Computed values

compound, symmetry, system, functional, remark, result
V3NbTa2, "R-3m, No. 166", -, r2SCAN, -, density 10.65 g/cm³; mean distance to the nearest neighbour 2.702 Å; lattice constant a 5.125 Å; lattice constant c 12.50 Å; mean distance from V to its 6 nearest neighbours 2.560 Å; mean distance from Nb to its 6 nearest neighbours 2.555 Å
Ga2ZnPd4Sc, "P4/mmm, No. 123", -, LDA, -, computed band gap 0.0 eV
NiIrLa, "P-6m2, No. 187", -, PET-OMat-S (machine-learned potential), -, volume 21 Å³/atom
HgCdSe2, "Cm, No. 8", -, LDA, -, volume 28 Å³/atom
MgTaIr2, Fm-3m, -, r2SCAN, -, lowest optical phonon at the zone centre (negative if imaginary) 103.3 cm⁻¹
ZnCd2MgS4, "P-42m, No. 111", -, LDA, -, longitudinal speed of sound in a polycrystal 4.865 km/s; transverse speed of sound in a polycrystal 2.281 km/s; elastic Debye temperature 273.2 K
ZnNaKS2, "C2/c, No. 15", -, HSE06, -, computed band gap 3.4 eV
HfMo5Ga2, P-4m2, on the lattice of HfCr5Ga2, PBEsol, -, computed band gap 0.0 eV
Zn3CdS3Se, "R3m, No. 160", -, LDA, -, lowest optical phonon at the zone centre (negative if imaginary) 42.26 cm⁻¹
Al2Ga2P3Sb, "R3m, No. 160", under +2.25% shear between [0001] and [1-100], GW (G0W0@HSE06), -, computed band gap 1.2 eV
AlGa2InP4, "Amm2, No. 38", -, PET-OMat-S (machine-learned potential), -, energy of formation -0.4 eV/atom
Cd3LiRbO4, "Cm, No. 8", -, PBEsol, -, volume 15 Å³/atom
palladium(IV) oxide (PdO2), "P-3m1, No. 164", -, PET-MAD-S 1.6+D3(BJ) (machine-learned potential), -, bulk modulus 74 GPa
CaPb2SnTe4, P4/mmm, "+2.4% biaxial strain in the (001) plane, other dimensions held", TPSS, -, "energy relative to the unstrained cell 12.25 meV/atom; mean in-plane stress, positive in tension 2.362 GPa"
MgRh5, R32, -1.2% biaxial strain in the (0001) plane, r2SCAN, -, strain normal to the (0001) plane 0.943 %
O3-NaCoO2, R-3m, "+2% biaxial strain in the (0001) plane, other dimensions held", PET-MAD-S 1.6+D3(BJ) (machine-learned potential), -, "energy relative to the unstrained cell 9.434 meV/atom; mean in-plane stress, positive in tension 7.936 GPa"
InLaO, "P4/nmm, No. 129", -, SevenNet-0 (machine-learned potential), -, volume 24 Å³/atom
Be4MgSSe4, "I-4m2, No. 119", -, PET-MAD-S 1.6 (machine-learned potential), -, lowest optical phonon at the zone centre (negative if imaginary) 66.68 cm⁻¹
V2ScLaO8, "I-4m2, No. 119", -, r2SCAN, doubtful, hole mass (harmonic mean over directions) 1.477 m_e
InPd5, "R32, No. 155", at the lattice parameters of Ag5In, PBEsol, -, "density of states within about 0.2 eV of the Fermi level 1.058 states/eV per atom; Drude plasma energy (mean over directions) 4.159 eV; Drude plasma energy (in the basal plane) 4.574 eV; Drude plasma energy (along c) 3.171 eV; resistivity times mean free path, ρλ (mean over directions) 12.21 10⁻¹⁶ Ω m²; resistivity times mean free path, ρλ (in the basal plane) 10.08 10⁻¹⁶ Ω m²"
Ti6CN5, "P-6m2, No. 187", -, HSE06, doubtful, density of states within about 0.4 eV of the Fermi level 0.217 states/eV per atom; spin polarisation near the Fermi level 34.52 %
BaInO6I, P312, -, PBEsol, -, static permittivity 10
MoW3Si8, "P4/mmm, No. 123", -, WC, -, density of states within about 0.4 eV of the Fermi level 0.113 states/eV per atom
eta-Ti3N2, -, under 10 GPa pressure, PBEsol, -, volume 10 Å³/atom